We ran DFT-r2SCAN on tetragonal Ca₄Mg(001) (I4/m, #87) (10.0 Å thick film) and found that its work function is 2.8 eV.

When rhombohedral RbIrTe₂ (R-3m, #166) is calculated with DFT-PBEsol, the lowest optical phonon at the zone centre (negative if imaginary) is 61.47 cm⁻¹.

When monoclinic La₂PdIn₂(010) (C2/m, #12) (6.0 Å thick film) is calculated with r²SCAN+SOC, the surface energy is 1.0 J/m2.

When monoclinic Co₃Ni₈(100) (C2/m, #12) (3.8 Å thick film) is calculated with LDA (VWN) (remark: doubtful: it includes the strain energy of another functional's geometry), the surface energy is 3.0 J/m2.

When As_Se in monoclinic Ag₂CdSiS₃Se (Cm, #8) (1 out of 4) is calculated with DFT-r2SCAN, the net spin moment of the cell is 1 μB and the largest spin moment on one atom is 0.269 μB.

When orthorhombic ScNbP(010) (Pnma, #62) (10.6 Å thick film) is calculated with DFT-r2SCAN, the density of states within about 0.2 eV of the Fermi level is 0.661 states/eV per atom.

When wurtz-stannite Ag₂CdSiS₄ is calculated with DFT-r2SCAN, the formation energy is -0.6 eV/atom.

We ran HISS on cubic MgScRhPd (F-43m, #216) and found that its computed band gap is 0.0 eV.

We ran DFT (LDA) on antiferroelectric NaCN(001) (14.6 Å thick film) and found that its electron affinity is 3.0 eV.

When Li_Al in zinc blende AlSb (1 out of 27) is calculated with DFT-r2SCAN, the lattice constant a is 6.178 Å, the mean distance from the doped site to its 4 nearest neighbours is 2.691 Å and the change in volume per atom is 0.033 %.

We ran DFT (LDA) on Ir_Ru in rhombohedral Ru₂FeAl (R-3m, #166) (1 out of 16) and found that its density of states within about 0.4 eV of the Fermi level is 0.941 states/eV per atom, its net spin moment of the cell is 0.046 μB and its largest spin moment on one atom is 2.583 μB.

When triclinic Zr₈ZnCd₃O₂ (P1, #1) is calculated with HSE12s, the computed band gap is 0.0 eV.

When Bi_Nb in trigonal NbSi₄C₅ (P3m1, #156) (1 out of 7) is calculated with GAM (remark: doubtful: it includes the strain energy of another functional's geometry), the substitution energy is 2.9 eV.

When As_Sn (2-fold site) in orthorhombic CaSn₂O₄ (Imma, #74) (with 25% arsenic) is calculated with PBEsol+D3(BJ), the net spin moment of the cell is 1 μB and the largest spin moment on one atom is 0.345 μB.

We ran DFT-HSE06 on Ti substituting for Y in Y6MoO12 (R-3) (1 in 12) and found that its computed widest gap near the Fermi level is 2.002 eV, its computed gap between filled and empty levels is 1.826 eV and its net spin moment of the cell is 1 μB.

When LaYSn2 (Pm) is calculated with DFT-HSE06, the computed band gap is 0.0 eV.

We ran DFT-r2SCAN on Cr_Ti in rock salt TiC (Fm-3m, #225) (with 6.25% chromium) and found that its density of states within about 0.4 eV of the Fermi level is 0.269 states/eV per atom.

When cubic VMnFeGa(110) (F-43m, #216) (8.0 Å thick film) is calculated with DFT-r2SCAN (remark: doubtful), the density of states within about 0.2 eV of the Fermi level is 0.617 states/eV per atom, the spin polarisation near the Fermi level is -10.85 % and the largest spin moment on one atom is 3.951 μB.

We ran DFT-PBEsol on LaNb2O6 (C2/m) and found that its density of states within about 0.2 eV of the Fermi level is 0.088 states/eV per atom, its shear modulus (Hill average) is 60.94 GPa, its Young's modulus (Hill average) is 158.7 GPa, its Poisson's ratio (Hill average) is 0.302, its longitudinal speed of sound in a polycrystal is 6.228 km/s and its transverse speed of sound in a polycrystal is 3.317 km/s.

When a thin film exposing the (010) face of TiTaO₄ (thickness ≈ 11 Å, indices referred to the ordered cell) is calculated with PBEsol+DMFT, the largest lasting moment of a d shell in the paramagnet is 0.908 μB and the largest instantaneous moment of a d shell is 1.344 μB.

We ran vdW-DF on monoclinic Ga₈BiSe₇ (C2/m, #12) (close dopant pair) (remark: doubtful: it includes the strain energy of another functional's geometry) and found that its interaction energy of the pair (negative for attraction) is -0.402 eV.

When Si substituting for Al in Ca2AlGeP (P-1) (1 in 6) is calculated with DFT-r2SCAN, the lattice constant a is 4.291 Å, the lattice constant b is 6.490 Å, the lattice constant c is 8.523 Å, the mean distance from the doped site to its 4 nearest neighbours is 2.471 Å and the change in volume per atom is -0.369 %.

When orthorhombic MgPd₆Ag₅(010) (Cmmm, #65) (12.0 Å thick film) is calculated with DFT-HSE06 (remark: doubtful: it includes the strain energy of another functional's geometry), the surface energy is 1.1 J/m2.

When Sn_Si (site 3 of 3) in δ-SrSiO₃ (1 out of 6) is calculated with LDA+U, the computed widest gap near the Fermi level is 3.193 eV and the computed gap between filled and empty levels is 3.193 eV.

We ran DFT-HSE06 on Hf_Y (next to 12 Ir, 1 Y and 3 Zr) in monoclinic Y₃ZrIr₈ (Cm, #8) (1 out of 9) and found that its density of states within about 0.4 eV of the Fermi level is 0.530 states/eV per atom.

We ran DFT-PBEsol on triclinic VO₂(100) (P-1, #2) (13.8 Å thick film) and found that its density of states within about 0.2 eV of the Fermi level is 0.377 states/eV per atom, its spin polarisation near the Fermi level is 99.31 % and its largest spin moment on one atom is 1.205 μB.

When ScRhAs (P31m) is calculated with mBEEF, the density of states within about 0.4 eV of the Fermi level is 0.589 states/eV per atom.

When the (110) surface of Fe2Ni3Cu (P4/mmm) (10.5 Å film) is calculated with DFT-PBEsol, the net magnetic moment is 1.2 μB/atom.

We ran DFT-r2SCAN on tetragonal MnNi₃Sn₈ (P422, #89) and found that its density of states within about 0.4 eV of the Fermi level is 0.471 states/eV per atom, its spin polarisation near the Fermi level is -9.02 %, its largest spin moment on one atom is 3.606 μB and its energy of mixing from NiSn2 and MnSn2 in the I4/mcm structure is 7.001 meV/atom.

When the (100) surface of GdZnAsO (P4/nmm) (7.9 Å film) is calculated with LDA+U (remark: doubtful: it includes the strain energy of another functional's geometry), the surface energy is 1.1 J/m2.

When Si3Ge2Sn (I-4m2) is calculated with DFT-HSE06, the formation energy is 0.1 eV/atom.

We ran PBEsol+SOC on rhombohedral Eu₂PBr (R-3m, #166) and found that its density of states within about 0.2 eV of the Fermi level is 2.245 states/eV per atom, its largest spin moment on one atom is 6.520 μB and its largest orbital moment on one atom, in size is 0.355 μB.